Computed values

TiAl$_{5}$ (C2/m), with the lattice vectors of NiAl$_{5}$
functional: MS2
mean density of states in a window of roughly ±0.2 eV centred on E$_{F}$: 0.636 states/eV per atom

ScRhPt2 (#123)
functional: TPSS
mean density of states in a window of roughly ±0.2 eV centred on E$_{F}$: 0.810 states/eV per atom
mean carrier speed at the Fermi energy: 4.309 10⁵ m/s

TaNi2Cu (Pmmm), on the lattice of TaPt2Cu
functional: SCAN
mean density of states in a window of roughly ±0.2 eV centred on E$_{F}$: 0.796 states/eV per atom
mean carrier speed at the Fermi energy: 3.472 10⁵ m/s

Rh$_{2}$Fe$_{3}$ (I4/mmm)
functional: r2SCAN
mean density of states in a window of roughly ±0.2 eV centred on E$_{F}$: 0.654 states/eV per atom
spin polarization near the Fermi level: -67.45 %
maximum local spin moment: 3.432 Bohr magnetons